Computed values

Q: What does HSE06-D3(BJ)//r2SCAN+rVV10 give for the reaction O-H* + Ru(EtCp)(NC4H4) → O-Ru(EtCp)* + pyrrole (Ru(EtCp)(NC4H4) = (ethylcyclopentadienyl)(pyrrolyl)ruthenium) at a full inhibitor layer of (dimethylamino)trimethylsilane (bound by SiMe3(NMe2) + H* → SiC3H9* + C2H7N; 2.8 per nm²), less one molecule per cell, on non-crystalline SiO2 with 4.1 surface OH groups per square nanometer (1.45 nm² surface unit cell) (remark: not checked against measurements; from a constrained structure, not a true saddle; one patch of a glass that a learned potential made; the slab has a lower form; the top may be a constrained point on the way into the layer)?
A: The transition-state level, with the zero of energy at the separated reactants is 0.50 eV, the activation energy from the adsorbed state is 1.28 eV and the change in transition-state energy due to the inhibitor (inhibited − uninhibited, most favorable site on each) is 0.90 eV.

Task: estimate the optB88-vdW//r2SCAN+rVV10 result for the reaction Ru(EtCp)2 → C14H17Ru* + H* (by C-H scission; Ru(EtCp)2 = bis(ethylcyclopentadienyl)ruthenium) at a full inhibitor layer of aniline (bound by aniline → C6H6N* + ½ H2; 3.3 per nm²) on bare Ru(10-10) slab (0.92 nm² surface unit cell) (remark: not checked against measurements; its electronic state is in doubt; r2SCAN+rVV10's magnetism here may be an artefact; the inhibitors move aside, over an unknown barrier).
Answer: transition-state level, with the zero of energy at the separated reactants 0.90 eV, change in transition-state energy due to the inhibitor (inhibited − uninhibited, most favorable site on each) 4.04 eV and reaction energy before product desorption, relative to the separated reactants 0.53 eV

Q: What does optB88-vdW//r2SCAN+rVV10 give for the reaction Ta(NtBu)(NMe2)3 → C10H26N4Ta* + H* (by C-H scission; Ta(NtBu)(NMe2)3 = (tert-butylimido)tris(dimethylamido)tantalum) at a full inhibitor layer of (dimethylamino)trimethylsilane (bound by SiMe3(NMe2) → SiC5H14N* + ½ H2; 2.0 per nm²) on bare Mo(110) slab (1.54 nm² surface unit cell) (remark: not checked against measurements)?
A: The transition-state level, with the zero of energy at the separated reactants is 0.58 eV, the activation energy from the adsorbed state is 1.51 eV and the change in transition-state energy due to the inhibitor (inhibited − uninhibited, most favorable site on each) is 3.43 eV.

Task: estimate the optB88-vdW//r2SCAN+rVV10 result for the reaction Ru(tmm)(CO)3 → Ru(CO)3* + tmm* (Ru(tmm)(CO)3 = tricarbonyl(trimethylenemethane)ruthenium) at a full inhibitor layer of butanoic acid (bound by nPrCOOH → C4H7O2* + ½ H2; 6.1 per nm²), less one molecule per cell, on bare Cu(111) (1.48 nm² cell) (remark: not checked against measurements; an unconfirmed saddle; the inhibitors move aside, over an unknown barrier).
Answer: transition-state level, with the zero of energy at the separated reactants 1.87 eV, activation energy from the adsorbed state 2.41 eV and change in transition-state energy due to the inhibitor (inhibited − uninhibited, most favorable site on each) 1.97 eV

Task: estimate the optB88-vdW//r2SCAN+rVV10 result for the reaction WOCl4 → WOCl3* + Cl* at a full inhibitor layer of butanethiol (bound by BuSH → C4H9S* + ½ H2; 6.1 per nm²) on bare W(110) slab (1.48 nm² surface unit cell) (remark: not checked against measurements; the inhibitors move aside, over an unknown barrier; the top may be a constrained point on the way into the layer; the top of the way in, as none of the reaction's own was located).
Answer: transition-state level, with the zero of energy at the separated reactants 2.59 eV

Task: estimate the ωB97M-V//r2SCAN+rVV10 result for the reaction [C4H9S]* + MoO2Cl2 → Cl* + [C4H9S]MoO2Cl at a full inhibitor layer of butanethiol (bound by BuSH + F* → C4H9S* + HF; 4.2 per nm²), less one molecule per cell, on F-terminated amorphous HfO2 (6.7 F nm⁻²) (1.19 nm² surface unit cell) (remark: not checked against measurements; from a constrained structure, not a true saddle; one patch of a glass that a learned potential made; the slab has a lower form; the true top may be higher).
Answer: transition-state level, with the zero of energy at the separated reactants -0.34 eV and activation energy from the adsorbed state 0.75 eV

Q: What does rev-vdW-DF2//r2SCAN+rVV10 give for the reaction [C4H9S]* + GaMe3 → Me* + [C4H9S]GaMe2 (GaMe3 = trimethylgallium) at a full inhibitor layer of butanethiol (bound by BuSH → C4H9S* + ½ H2; 5.6 per nm²) on bare TiN(100) (1.78 nm² cell) (remark: not checked against measurements; from a constrained structure, not a true saddle; the products lie above the transition state; the reference layer relaxed to a lower form; the top may be a constrained point on the way into the layer)?
A: The transition-state level, with the zero of energy at the separated reactants is 1.77 eV.

Task: estimate the ωB97M-V//r2SCAN+rVV10 result for the reaction O-H* + Hf(NMe2)4 → O-Hf(NMe2)3* + HNMe2 (Hf(NMe2)4 = tetrakis(dimethylamido)hafnium) on hydroxylated hexagonal La2O3(0001), with 10.0 OH per nm² (1.20 nm² cell) (remark: r2SCAN+rVV10 missed its lab check on barriers; a lower path may exist; other bonds change too; the slab has a lower form; the surface has many forms, and lower ones may exist).
Answer: transition-state level, with the zero of energy at the separated reactants -1.65 eV

Q: What does rev-vdW-DF2//r2SCAN+rVV10 give for the reaction MoOCl4* + H2 → MoHOCl3* + HCl on amorphous MoO3 with 4.1 OH per nm² (a model of molybdenum's native oxide), carrying the product of O-H* + MoCl5 → O-MoCl4* + HCl (with that O pulled off the surface) (1.46 nm² cell) (remark: not checked against measurements; an approximate top, which may be no true saddle; one patch of a glass that a learned potential made; the precursor's own reaction is doubtful)?
A: The transition-state level, with the zero of energy at the separated reactants is 1.26 eV.

Task: estimate the rev-vdW-DF2//r2SCAN+rVV10 result for the reaction WOCl4 → WOCl3* + Cl* at a full inhibitor layer of aniline (bound by aniline + OH* → C6H6N* + H2O; 4.5 per nm²), less one molecule per cell, on non-crystalline Al2O3 with 7.2 surface OH groups per square nanometer (1.11 nm² surface unit cell) (remark: not checked against measurements; from a constrained structure, not a true saddle; one patch of a glass that a learned potential made; the slab has a lower form).
Answer: transition-state level, with the zero of energy at the separated reactants 1.49 eV, activation energy from the adsorbed state 2.08 eV and change in transition-state energy due to the inhibitor (inhibited − uninhibited, most favorable site on each) 2.34 eV

Task: estimate the rev-vdW-DF2//r2SCAN+rVV10 result for the reaction O-[C3H9Si]* + Ru(EtCp)2 → O-Ru(EtCp)* + [C3H9Si]EtCp (Ru(EtCp)2 = bis(ethylcyclopentadienyl)ruthenium) at a full inhibitor layer of (dimethylamino)trimethylsilane (bound by SiMe3(NMe2) + H* → SiC3H9* + C2H7N; 3.3 per nm²), less one molecule per cell, on Si0.5Ge0.5(100) with OH on each dimer's Si and H on its Ge, on alternate sides of the row (1.22 nm² surface unit cell) (remark: not checked against measurements; from a constrained structure, not a true saddle; one random arrangement of the alloy).
Answer: transition-state level, with the zero of energy at the separated reactants 4.37 eV and activation energy from the adsorbed state 5.21 eV

Q: What does rev-vdW-DF2//r2SCAN+rVV10 give for the reaction Hf(NMe2)4 → Hf(NMe2)3* + NMe2* (Hf(NMe2)4 = tetrakis(dimethylamido)hafnium) at a full inhibitor layer of aniline (bound by aniline → C6H6N* + H*; 3.6 per nm²) on clean CoSi2(111) surface with Si-Co-Si trilayer termination (1.10 nm² surface unit cell) (remark: not checked against measurements; a surface atom is drawn up, over an unknown barrier; from a constrained structure, not a true saddle)?
A: The transition-state level, with the zero of energy at the separated reactants is 3.14 eV, the activation energy from the adsorbed state is 3.79 eV and the change in transition-state energy due to the inhibitor (inhibited − uninhibited, most favorable site on each) is 5.74 eV.

Q: What does optB88-vdW//r2SCAN+rVV10 give for the reaction MoO2Br* + H2 → MoHO2* + HBr on amorphous Ta2O5 with 4.7 OH per nm², carrying the product of O-H* + MoO2Br2 → O-MoO2Br* + HBr (1.27 nm² surface unit cell) (remark: not checked against measurements; one patch of a glass that a learned potential made; the precursor's own reaction is doubtful; the slab has a lower form)?
A: The transition-state level, with the zero of energy at the separated reactants is 1.46 eV, the reaction energy before product desorption, relative to the separated reactants is 1.17 eV, the reaction energy between isolated reactants and isolated products is 1.55 eV and the energy cost of desorbing the volatile by-product is 0.38 eV.

Task: estimate the optB88-vdW//r2SCAN+rVV10 result for the reaction MoCl5 → MoCl4* + Cl* at a full inhibitor layer of (dimethylamino)trimethylsilane (bound by SiMe3(NMe2) + H* → SiC3H9* + C2H7N; 2.8 per nm²) on (0001) facet of wurtzite-type ZnO bearing 5.6 bridging hydroxyl (OH) groups per square nanometer (1.44 nm² surface unit cell) (remark: not checked against measurements; the polar slab has an unscreened field; the top may be a constrained point on the way into the layer).
Answer: transition-state level, with the zero of energy at the separated reactants 0.24 eV and change in transition-state energy due to the inhibitor (inhibited − uninhibited, most favorable site on each) 4.22 eV